DFT results

Task: estimate the DFT-r2SCAN result for orthorhombic NiPdSi₂ (Pmc2₁).
Answer: product of resistivity and electron mean free path along the least favourable axis 19.7 ×10⁻¹⁶ Ω m²

Q: What does DFT-r2SCAN give for YGeSb (Cmcm)?
A: The calculated band gap with SOC is 0.00 eV.

Q: What does DFT-r2SCAN give for NbPdCu4 (F-43m)?
A: The G is 85.8 GPa, the elastic modulus (E) is 224 GPa, the Poisson's ratio ν is 0.30, the density is 9.73 g/cm³, the bulk modulus B is 190 GPa and the AU is 0.01.

Q: What does DFT-r2SCAN give for KIrPtGe2 (I-4m2)?
A: The magnitude of e²qQ/h at the Ge site is 25.1 MHz and the maximum germanium nuclear quadrupole resonance (NQR) frequency is 4.06 MHz.